Calculated properties

chromium (space group Im-3m), point defect Pt_Cr, substitution level 1/32 / r2SCAN (remark: doubtful) / spin polarisation near the Fermi level 45.72 % / net spin moment of the cell 4.355 μB / largest spin moment on one atom 2.725 μB
Ba2ZnAl7 (space group P-4m2), point defect K_Ba, substitution level 1/8 / r2SCAN (remark: doubtful) / substitution energy 1.7 eV
CsKNa2Te2(10-10) surface (space group P-3m1), t_film = 9.3 Å / HSE06 / electron affinity 2.3 eV
RuCo2Ni2Al5 (space group P4mm) / MACE-MPA-0 (machine-learned potential) / elastic constant C44 116.6 GPa / Poisson's ratio (Hill average) 0.272 / longitudinal speed of sound in a polycrystal 6.895 km/s / transverse speed of sound in a polycrystal 3.857 km/s / elastic Debye temperature 555.2 K
Te2As2S (space group P-1), ultrathin sheet, 2-layer stack / LDA / ionization potential 5.4 eV
YZnPS (space group R-3m) / HSE06+D3 / mean electron mass 0.37 electron masses
Ca2GeS4 (space group P21), point defect N_S (site 3 of 4), substitution level 1/16 / HISS / calculated widest gap near the Fermi level 3.230 eV / calculated gap between filled and empty levels 3.230 eV / net spin moment of the cell 1 μB / largest spin moment on one atom 0.655 μB
Ca3RhZn3 (space group P-1), Cu substituting for Zn (3-fold site), 1 in 12 / HSE06 / density of states within about 0.4 eV of the Fermi level 0.489 states/eV per atom
fergusonite lanthanum niobate, point defect Ga_Nb, substitution level 1/4 / BEEF-vdW / net spin moment of the cell 2 μB / largest spin moment on one atom 0.550 μB
Ti2WMoC4(11-20) surface (space group R3m), t_film = 4.6 Å / PBEsol / surface energy 3.3 J/m²
CdZn2S2Se (space group R3m), (11-20) surface, 9.8 Å film / HSE06 / ionization potential 6.3 eV
pyrochlore Sc2Mn2O7, point defect Cd_Sc, substitution level 1/8 / r2SCAN / lattice constant a 9.607 Å / mean distance from the doped site to its 8 nearest neighbours 2.370 Å / change in volume per atom 0.961 %
CoPtNi3(11-20) surface (space group R3m), t_film = 7.7 Å / MVS / net moment 1.0 μB per atom
Fe3PtPd3Ni5 (space group Pm) / HSE06 / density of states within about 0.4 eV of the Fermi level 0.282 states/eV per atom / spin polarisation near the Fermi level -33.27 % / largest spin moment on one atom 3.657 μB
NbV2C2(11-20) surface (space group R-3m), t_film = 6.0 Å / HSE06 (remark: doubtful: it includes the strain energy of another functional's geometry) / surface energy 3.4 J/m²
Ca3HfZr2N6(100) surface (space group C2/m), t_film = 21.1 Å / HSE06 / electron affinity 2.3 eV
La4YIn5 (space group P4/mmm), (110) surface, 5.4 Å film / r2SCAN / surface energy 0.8 J/m²
Sc2Rh4Pt2B (space group I4/mmm) / SevenNet-0 (machine-learned potential) / volume 15 Å³ per atom
Y3Sc5C2N2S4 (space group Cm) / r2SCAN / energy of formation -1.9 eV per atom
NaHF2 (space group Pnnm) / PBE0 / calculated widest gap near the Fermi level 10.32 eV / calculated gap between filled and empty levels 10.32 eV
Ru2NiCu (space group P4/mmm) / PBEsol / energy of formation 0.3 eV per atom
La2CuO4 (space group Cmce), K substituting for La, 1 in 8 / LDA / density of states within about 0.4 eV of the Fermi level 0.242 states/eV per atom
V3Mo2Rh (space group P4/mmm), point defect Va_Mo^×, 24 atoms/cell / r2SCAN+D3(BJ) / density of states within about 0.4 eV of the Fermi level 0.904 states/eV per atom
FeMo5Co (space group Amm2) / r2SCAN / volume 15 Å³ per atom
orthorhombic-II hafnium oxide, point defect Fe_Hf, substitution level 1/8 / SOGGA11 / net spin moment of the cell 4 μB / largest spin moment on one atom 3.017 μB
IrCoCu2Al6 (space group P3m1), point defect Ni_Cu (next to 8 Al and 3 Co), 12.5% Ni substitution / mBEEF / density of states within about 0.4 eV of the Fermi level 0.299 states/eV per atom
Ta4Mn5Al (space group P4/mmm), point defect Vac_Ta^× (8-fold site), 40-atom supercell, elemental reference states / r2SCAN+rVV10 (remark: doubtful: it includes the strain energy of another functional's geometry) / defect formation energy 4.7 eV
W2MoS4Te2, neutral S vacancy (site 4 of 4) in a sheet, 27-atom cell / PBEsol (remark: doubtful) / ionization potential 4.5 eV
Ca2YAg (space group P4mm) / PBEsol / density of states within about 0.2 eV of the Fermi level 1.090 states/eV per atom / mean Fermi velocity 2.488 10⁵ m/s / shear modulus (Hill average) 18.20 GPa / Young's modulus (Hill average) 45.71 GPa / elastic constant C11 61.40 GPa / elastic constant C12 14.84 GPa
Pd4AuIn3 (space group P4/mmm), point defect Au_Pd^×, 32-atom supercell, elemental reference states / r2SCAN / defect formation energy 0.8 eV
Y3Pd12Ag (space group P4/mmm), point defect Ag_Y^× (site 2 of 2), 32-atom supercell, elemental reference states / AM05 (remark: doubtful: it includes the strain energy of another functional's geometry) / defect formation energy 3.6 eV
HgZn4STe4(11-20) surface (space group R3m), t_film = 4.3 Å / EV93 / electron affinity 2.9 eV